Computed values

Task: estimate the r2SCAN+rVV10 result for Nb_4 on β-Si₃N₄(101̄0) (4.5 NH₂ nm⁻² and 4.5 NH nm⁻²) (lowest total energy among the structures sampled, no cluster-surface reaction) (remark: this method missed its lab check; may include a change of the surface itself; rests on an intact structure that is metastable against reacting with the surface).
Answer: adatom detachment energy (one atom, final state an isolated adatom) 2.78 eV